First-principles data

LDA against the same mixture relaxed again gives TiRu3O6 (R3) (compare: mixture) a LDA energy relative to the mixture of competing phases of 189 meV atom⁻¹.
DFT-r2SCAN predicts that Y2PtAs2 (P63/mmc) has a bulk modulus K of 103 GPa.
r²SCAN+U gives AgCo(SeO4)2 (C2/m) a calculated smallest direct gap of 0.53 eV.
DFT-r2SCAN gives MoMnCo2 (F-43m) a V/N of 13 Å^3/atom.
DFT-r2SCAN predicts that W2CuSn (R-3m) has a V/N of 18 Å^3/atom.
DFT-r2SCAN gives Ru3Ge2 (P4132) a V/N of 14 Å^3/atom.
r²SCAN+rVV10 predicts that Sn2IrO6 (P21/c) has a V/N of 12 Å^3/atom.
DFT-r2SCAN gives Ba2WS5 (Pnma) an energy above the convex hull of competing phases of 26 meV atom⁻¹.
DFT-r2SCAN predicts that the (111) surface of V3WFe8Ga4 (Pm-3m) has a surface energy of 2.5 J/m2.
DFT-r2SCAN gives La2Tc2O7 (Fd-3m) a bulk modulus K of 189 GPa.
r²SCAN+U predicts that La5Cr5O14 (C2/c) has a bulk modulus K of 163 GPa.
r²SCAN+rVV10 predicts that Cs4CuGaTe4 (Pban) has a V/N of 42 Å^3/atom.